First-principles data

| compound | space group | method | remark | ΔEf [eV atom⁻¹] |
|---|---|---|---|---|
| Cu3AgIn5 | I-4m2 | vdW-DF2 | doubtful: it includes the strain energy of another functional's geometry | 0.15 |